Crystal & Symmetry & Theory & Result \\
\hline
Tl5BiF8 & R-3m & r2SCAN & mean Tl Bader volume 34.1 Å^3; mean Bi Bader volume 17.7 Å^3; mean F Bader volume 18.1 Å^3 \\
LaHCl$_{2}$ & R3m, No. 160 & r²SCAN+rVV10 & mean La Bader volume 19.7 Å^3; mean H Bader volume 8.3 Å^3; mean Cl Bader volume 30.9 Å^3 \\
RbLiGaI3 & P21/m & r²SCAN+rVV10 & mean Rb Bader volume 29.7 Å^3; mean Li Bader volume 4.2 Å^3; mean Ga Bader volume 25.0 Å^3; mean I Bader volume 54.7 Å^3 \\
intermetallic HfTi$_{2}$Ga$_{2}$ & P4/mbm, No. 127 & r2SCAN & mean Hf Bader volume 19.6 Å^3; mean Ti Bader volume 12.4 Å^3; mean Ga Bader volume 20.9 Å^3 \\
rubidium sodium cadmium oxide RbNaCd$_{3}$O$_{4}$ & Cm, No. 8 & r2SCAN & mean Rb Bader volume 24.9 Å^3; mean Na Bader volume 8.6 Å^3; mean Cd Bader volume 18.2 Å^3; mean O Bader volume 16.3 Å^3 \\
Sr2Cu6Sb5 & I4/mmm & r2SCAN & mean Sr Bader volume 19.8 Å^3; mean Cu Bader volume 16.1 Å^3; mean Sb Bader volume 29.3 Å^3 \\
barium platinum tin antimonide BaPt$_{2}$SnSb & P4/nmm, No. 129 & r2SCAN & mean Ba Bader volume 25.1 Å^3; mean Pt Bader volume 25.8 Å^3; mean Sn Bader volume 21.3 Å^3; mean Sb Bader volume 22.8 Å^3 \\
intermetallic DyNiGa$_{4}$ & Cmcm, No. 63 & r2SCAN & mean Dy Bader volume 16.6 Å^3; mean Ni Bader volume 14.4 Å^3; mean Ga Bader volume 17.3 Å^3 \\
C$_{2}$H$_{9}$BKN & P2$_{1}$/c, No. 14 & r²SCAN+rVV10 & mean K Bader volume 20.3 Å^3; mean B Bader volume 2.8 Å^3; mean C Bader volume 8.6 Å^3; mean N Bader volume 12.5 Å^3; mean H Bader volume 8.7 Å^3 \\
barium palladium gold boride Ba$_{2}$Pd$_{6}$AuB & R$\bar{3}$m, No. 166 & r2SCAN & mean Ba Bader volume 24.9 Å^3; mean Pd Bader volume 20.0 Å^3; mean Au Bader volume 24.2 Å^3; mean B Bader volume 6.4 Å^3 \\
Sc3Mn3Ge2Si & P-62m & r2SCAN & mean Sc Bader volume 11.4 Å^3; mean Mn Bader volume 15.2 Å^3; mean Ge Bader volume 25.5 Å^3; mean Si Bader volume 21.4 Å^3 \\
KYP$_{2}$S$_{6}$ & P$\bar{1}$, No. 2 & r2SCAN & mean K Bader volume 20.7 Å^3; mean Y Bader volume 15.1 Å^3; mean P Bader volume 10.8 Å^3; mean S Bader volume 30.5 Å^3 \\
intermetallic LaRhGa$_{6}$ & P4/mmm, No. 123 & r2SCAN & mean La Bader volume 22.9 Å^3; mean Rh Bader volume 20.2 Å^3; mean Ga Bader volume 17.8 Å^3 \\
intermetallic Pd$_{3}$Ag$_{4}$Au$_{4}$ & Amm2, No. 38 & r2SCAN & mean Pd Bader volume 16.3 Å^3; mean Ag Bader volume 16.4 Å^3; mean Au Bader volume 19.6 Å^3 \\
yttrium zirconium sulfide YZrS & P4/nmm, No. 129 & r2SCAN & mean Y Bader volume 15.9 Å^3; mean Zr Bader volume 26.5 Å^3; mean S Bader volume 25.7 Å^3 \\
potassium silver titanium bromide KAgTiBr$_{6}$ & P$\bar{3}$1c, No. 163 & r²SCAN+rVV10 & mean K Bader volume 21.8 Å^3; mean Ag Bader volume 20.2 Å^3; mean Ti Bader volume 9.2 Å^3; mean Br Bader volume 38.1 Å^3 \\